formula	symmetry	case	functional	remark	formation energy [eV per atom]
Ga2ScAlAs4	Pc	2 + 2 superlattice	PET-OMAD-S+D3(BJ) (machine-learned potential)	-	-0.4
Ta<sub>2</sub>MoWN<sub>4</sub>	P-6m2	superlattice with 1/1 periodicity	PET-OMat-S (machine-learned potential)	-	-0.7
rhombohedral BiAlO3	R3c	-	r2SCAN	-	-2.3
Cs<sub>2</sub>Ta<sub>2</sub>Se<sub>3</sub>S<sub>3</sub>	P3m1	superlattice with 1/1 periodicity	r2SCAN	-	-1.3
PbHgSe<sub>2</sub>	P3m1	-	SevenNet-l3i5 (machine-learned potential)	-	-0.3
Zr2SO	P-6m2	-	PBEsol	-	-2.1
FeWSi<sub>2</sub>	Amm2	-	PBE	doubtful: it includes the strain energy of another functional's geometry	0.0
InGaSb<sub>2</sub>	P3m1	superlattice with 2/2 periodicity	PET-OMat-S (machine-learned potential)	-	-0.1
CdBr<sub>2</sub>	-	nanosheet	LDA	-	-1.1
Sn<sub>2</sub>Pb<sub>2</sub>Se<sub>2</sub>TeS	P4/mmm	superlattice with 2/2 periodicity	PBEsol	-	-0.5
ZrNbCN	P4/nmm	superlattice with 2/2 periodicity	MACE-MPA-0 (machine-learned potential)	-	-1.2
WMoSe2S2	P3m1	4 + 4 superlattice	rev-vdW-DF2	doubtful: it includes the strain energy of another functional's geometry	-0.8
Y<sub>2</sub>AlN<sub>3</sub>	Immm	-	SevenNet-l3i5 (machine-learned potential)	-	-1.3
Cd2SeSO8	C2/m	2 + 2 superlattice	MACE-MPA-0 (machine-learned potential)	-	-1.3
K<sub>2</sub>TlInO<sub>2</sub>Se<sub>2</sub>	Pmm2	superlattice with 1/1 periodicity	SevenNet-0 (machine-learned potential)	-	-0.9
AlBNAs	P-6m2	-	PBE+D3(BJ)	-	-0.2